DFT results

formula, space group, system, functional, remark, result
monoclinic HfO2, No. 14, "pair made of interstitial copper and a barium atom occupying a hafnium lattice site, charge 0, spin 1/2, about C1 symmetry, nucleus: Hf with 7 O at 2.06 to 2.22 Å and 1 Cu at 2.55 Å, 2.55 Å from the atom with the most spin", HSE06, hardly checked against measurements for such a metal; the isotropic part lacks core polarization, isotropic ¹⁷⁷Hf hyperfine coupling a -5.58 MHz; axial ¹⁷⁷Hf hyperfine coupling b (A∥ = a + 2b) -0.30 MHz
reaction 2 MoCp2Cl2(g) + 10 N2H4(g) → Mo(s) + MoCl4(g) + 20 HCN(g) + 20 H2(g), -, -, ωB97M-V with measured sublimation enthalpies, this method missed its lab check, reaction enthalpy at 298 K 16.19 eV
"aqueous conversion of [Ge(C7H4O3)(OH)4]²⁻ (octahedral, singlet, ligand bound by 1 carboxyl O and 1 phenolic O) to [Ge(C7H4O3)(OH)4]²⁻ (trigonal bipyramidal, singlet, ligand bound by 1 phenolic O)", -, "ligand, in any protonation state: salicylate", ωB97M-V/SMD//B3LYP-D4 with no outer waters, not checked against measurements, standard Gibbs energy change at 25 °C 13.0 kJ/mol
"hydroxylated α-cristobalite SiO2(101) (single silanols, 4.9 OH/nm²)", -, "N atom (in C7H14HfN3; bonded to 2 C and Hf; accepting an H bond from O) of the adsorbed product of the step O-Hf(C5H5)(NMe2)2* + N2H4 → O-Hf(C5H5)(NMe2)(NHNH2)* + HNMe2 (earlier: HfCp(NMe2)3 binds at O-H and loses NMe2 as HNMe2), coverage 0.61 per nm²", r²SCAN ΔSCF on r²SCAN+rVV10 geometries, not checked against measurements; the product may have lower forms, "core-level N 1s binding-energy shift (relative to N bonded to 2 C and Hf in gaseous HfCp(NMe2)3, a mean over 3 such atoms) 0.69 eV; initial-state part of the N 1s shift (relative to N bonded to 2 C and Hf in gaseous HfCp(NMe2)3, a mean over 3 such atoms) 1.19 eV; final-state (screening) part of the N 1s shift (relative to N bonded to 2 C and Hf in gaseous HfCp(NMe2)3, a mean over 3 such atoms) -0.50 eV"